{"formula": "rhombohedral Bi2GeTe4", "sg": "R-3m", "xc": "r2SCAN+rVV10", "E_vac − E_CBM (monolayer) [eV]": 4.12, "monolayer thickness between outermost atomic centers [Å]": 11.00, "relaxation strain of the exfoliated layer [%]": -0.3, "d_interlayer (bulk) [Å]": 13.97, "minimum interlayer atom–atom distance [Å]": 3.92}
{"formula": "monoclinic ZrO2", "sg": "P2_1/c", "case": "Si_Zr–Ga_Zr", "xc": "HSE06", "remark": "the host may rearrange around Ga_Zr–Si_Zr(+2); another spin is within 0.1 eV", "spin magnetic moment in the +2 charge state [μ_B]": 3}
{"formula": "(241) orthorhombic ordered Mg0.75Zn0.25O surface", "sg": "Cmmm", "case": "Mg3ZnO4-terminated, with Mg3ZnO4 beneath", "xc": "r2SCAN", "surface energy per unit area [J/m2]": 2.2}
{"formula": "triclinic Y2SiO4(CO3)", "sg": "P-1", "case": "(001) slab, terminated by 2 O, with O beneath", "xc": "r2SCAN", "occupied surface-state energy relative to the VBM [eV]": 0.21, "depth of empty surface states below the conduction band minimum [eV]": 0.17, "direction-averaged surface stress (tensile positive) [N/m]": 1.1}
{"formula": "H-type La2Si2O7", "case": "Cl_O center, site 2i at 0.06 0.98 0.15, in the growth that favours it most", "xc": "r2SCAN with HSE06 band edges", "formation energy in the +1 charge state with the Fermi level at the valence band maximum [eV]": -2.36, "formation energy in the -1 charge state with the Fermi level at the valence band maximum [eV]": 7.01}
{"formula": "2H-MoS2", "sg": "P63/mmc", "case": "interstitial Ag, in the growth that favours it most", "xc": "r2SCAN+rVV10 with HSE06 band edges", "energy of defect formation with the Fermi level at the gap centre [eV]": 1.83}
{"formula": "ternary skutterudite Co2Ge3Te3", "case": "N_Te center, site 18f at 0.05 0.6 0.6", "xc": "r2SCAN with HSE06 band edges", "remark": "further charges may be stable", "N_unpaired (q = +3)": 0.00, "N_unpaired (q = 0)": 1, "N_unpaired (q = -1)": 0.00}
{"formula": "rhombohedral RbTmO2", "sg": "R-3m", "case": "v_Tm center", "xc": "r2SCAN with HSE06 band edges", "remark": "4f levels left out", "(2-/3-) triple acceptor level above the valence band [eV]": 2.08, "(2-/3-) triple acceptor level below the conduction band [eV]": 3.07}